DFT results

DFT-HSE06 gives NbV3Hf2N6 in No. 187 (same cell size and shape as Hf2Ta3NbN6) a calculated band gap of 0.0 eV.
mTASK gives CsGeSbCl6 in No. 149 (same cell size and shape as CsGeSbBr6) a calculated band gap of 4.0 eV.
DD-r2SCANH gives GaYCO in No. 166 (under uniaxial strain of -4.5% in the [1-100] direction, other dimensions fixed) a calculated band gap of 1.5 eV.
B3LYP predicts that MgCN2 in No. 194 (-3.6% [1-100] uniaxial strain) has a calculated band gap of 5.2 eV.
DFT-PBEsol gives BiAgBaSr in No. 216 (same cell size and shape as SrCaAgBi) a calculated band gap of 0.0 eV.
PBE0 predicts that ZnCaLi2Rb2Se4 in No. 21 (+1.12% [010]/[001] shear strain) has a calculated band gap of 3.7 eV.
DFT-PBEsol predicts that Cu2CaC2 in No. 70 has a calculated band gap of 0.0 eV.
DFT-PBEsol gives Ga5P2As2Sb in No. 119 a calculated band gap of 0.5 eV.
DFT-HSE06 predicts that RbMg4P2As in P4/mmm (+3.6% uniaxial strain along [100]) has a calculated band gap of 1.8 eV.
DFT-HSE06 gives Sn2InNi3 in No. 191 ((0001) plane strained biaxially by -1.5%) a calculated band gap of 0.0 eV.
HISS gives Ag4Al3 in Immm (+1% biaxial strain in the (001) plane) a calculated band gap of 0.0 eV.
DFT (LDA) gives ZnCd3Mg2Se6 in No. 21 a calculated band gap of 1.0 eV.
LAK predicts that W2Ca3N6 in No. 139 has a calculated band gap of 0.0 eV.
SOGGA11-X predicts that ZrTeS4 in P2/m (+5.4% shear strain between [100] and [010]) has a calculated band gap of 3.0 eV.
HISS predicts that Zn2PdLaCa in No. 5 has a calculated band gap of 0.0 eV.
DFT-HSE06 predicts that Sr2CN2I2 in No. 12 has a calculated band gap of 5.0 eV.